Computed values

CoIr8 (space group I4/mmm), (100) facet, 4.0-Å-thick slab
functional: HISS
theoretical bandgap: 0.00 eV

eta-TiNi3 (space group P63/mmc), (0001) surface, 6.2 Å film
functional: r2SCAN
theoretical bandgap: 0.00 eV

IrRhTa (space group P63/mmc), (10-10) facet, 15.2-Å-thick slab
functional: HSE06
theoretical bandgap: 0.00 eV

ordered BaSi0.5Ge0.5Te3 (space group P1)
functional: HSEsol
theoretical bandgap: 0.97 eV

orthorhombic LaO3Y (space group Pnma), (001) facet, 5.8-Å-thick slab
functional: HSE06
theoretical bandgap: 4.27 eV

C2HfIn2V3 (space group P3m1), (11-20) facet, 4.6-Å-thick slab
functional: PBEsol
theoretical bandgap: 0.00 eV

AlPb2Zr5 (space group I4/mcm), (101) facet, 12.3-Å-thick slab
functional: HSEsol
theoretical bandgap: 0.00 eV

RuTe6V3 (space group R-3)
functional: HSE06
remark: not the ground state
theoretical bandgap: 0.00 eV